First-principles data

Within LAK on r²SCAN geometries, a Zn atom (neighbours O at 1.96, 2.04, 2.12 and 2.19 Å; H at 1.70 Å; nearest metal Zn at 2.86 Å; 1.7 Å from the defect) at interstitial H (charge 0; as H on metal; nearest metals Zn at 1.7 Å, Zn at 1.7 Å, Zn at 2.6 Å, Zn at 3.3 Å and Ga at 3.4 Å) in In-Ga-Zn oxide (amorphous, 1:3:6 metal atomic ratio) (remark: a learned potential made the glass; the structure isn't a minimum in HSE06; the isotropic part lacks core polarization; this form is never the stable one in HSE06) is found to have a zinc-67 isotropic hyperfine constant of 34.6 MHz, a principal ⁶⁷Zn HFCC (smallest in magnitude) of 28.2 MHz, a ⁶⁷Zn HFC tensor principal value of intermediate magnitude of 32.4 MHz and a largest-magnitude principal value of the ⁶⁷Zn hyperfine tensor of 43.2 MHz.

Within LAK on r²SCAN geometries, a Zn atom (neighbours O at 1.96, 1.98, 2.00 and 2.21 Å; nearest metal Ga at 2.88 Å; 2.46 Å from the defect) at an O vacancy (charge +1; the missing O was bonded to 2 Ga and 1 Zn; nearest metals Ga at 1.7 Å, Zn at 1.9 Å, Zn at 2.5 Å, Ga at 3.2 Å and Zn at 3.6 Å) in amorphous ternary oxide containing gallium and zinc in a mole ratio of 1 to 2 (remark: not checked against measurements; a learned potential made the glass; the isotropic part lacks core polarization; this form is never the stable one in HSE06) is found to have a zinc-67 isotropic hyperfine constant of 6.9 MHz, a principal ⁶⁷Zn HFCC (smallest in magnitude) of 5.1 MHz, a ⁶⁷Zn HFC tensor principal value of intermediate magnitude of 5.6 MHz and a largest-magnitude principal value of the ⁶⁷Zn hyperfine tensor of 10.1 MHz.

Within LAK on r²SCAN geometries, a Zn atom (neighbours O at 1.89, 1.94, 2.07, 2.19 and 2.37 Å; nearest metal Ga at 2.92 Å; 3.93 Å from the defect) at interstitial H (charge 0; as H on metal; nearest metals Zn at 1.7 Å, Zn at 1.8 Å, Ga at 3.1 Å, Zn at 3.4 Å and Ga at 3.6 Å) in a-InGaZnO₄ (low density, 5.53 g/cc) (remark: a learned potential made the glass; the structure isn't a minimum in HSE06; the isotropic part lacks core polarization; this form is never the stable one in HSE06) is found to have a zinc-67 isotropic hyperfine constant of -14.3 MHz, a principal ⁶⁷Zn HFCC (smallest in magnitude) of -11.2 MHz, a ⁶⁷Zn HFC tensor principal value of intermediate magnitude of -12.9 MHz and a largest-magnitude principal value of the ⁶⁷Zn hyperfine tensor of -18.6 MHz.

Within r2SCAN meta-GGA, a Zn atom (neighbours O at 1.88, 1.94 and 2.04 Å; H at 1.68 Å; nearest metal Zn at 2.76 Å; 1.68 Å from the defect) at an O vacancy holding one H (charge 0; as H on metal; the missing O was bonded to 2 Ga and 1 Zn; nearest metals Ga at 1.6 Å, Ga at 2.0 Å, Zn at 2.2 Å, Ga at 3.3 Å and Ga at 3.5 Å) in amorphous ternary oxide containing gallium and zinc in a mole ratio of 1 to 1 (remark: not checked against measurements; a learned potential made the glass; it may ionize in a larger cell; the isotropic part lacks core polarization; this form is never the stable one in HSE06) is found to have a zinc-67 isotropic hyperfine constant of 58.2 MHz, a principal ⁶⁷Zn HFCC (smallest in magnitude) of 53.8 MHz, a ⁶⁷Zn HFC tensor principal value of intermediate magnitude of 55.2 MHz and a largest-magnitude principal value of the ⁶⁷Zn hyperfine tensor of 65.5 MHz.

Within r2SCAN meta-GGA, a Zn atom (neighbours O at 1.92, 1.94, 1.96 and 2.02 Å; nearest metal Ga at 2.70 Å; 2.36 Å from the defect) at interstitial H (charge 0; as H on metal; nearest metals Zn at 1.7 Å, Zn at 1.7 Å, Zn at 2.4 Å, Ga at 3.0 Å and Ga at 3.3 Å) in amorphous ternary oxide containing gallium and zinc in a mole ratio of 1 to 5 (remark: a learned potential made the glass; the isotropic part lacks core polarization; this form is never the stable one in HSE06) is found to have a zinc-67 isotropic hyperfine constant of -7.7 MHz, a principal ⁶⁷Zn HFCC (smallest in magnitude) of -7.1 MHz, a ⁶⁷Zn HFC tensor principal value of intermediate magnitude of -7.9 MHz and a largest-magnitude principal value of the ⁶⁷Zn hyperfine tensor of -8.0 MHz.